Calculated properties

Cs2MoOBr5 in I4mm, No. 107, +3% biaxial strain parallel to (001), zero out-of-plane strain; PBEsol+DMFT; calculated bandgap 0.95 eV
La-Ni-Cu compound LaNi4Cu in F-43m, No. 216; PBEsol (remark: without LO-TO splitting); highest optical phonon frequency at Γ 313 1/cm
Sn3Ge2C in I-4m2; SevenNet-0 (machine-learned potential) (remark: doubtful: it relaxed to a cell whose proportions differ from the given one's by over 8%; without LO-TO splitting); highest optical phonon frequency at Γ 446 1/cm
Zr-Ir compound ZrIr7 in Fm-3m, No. 225; MACE-MPA-0 (machine-learned potential); bulk modulus B0 334 GPa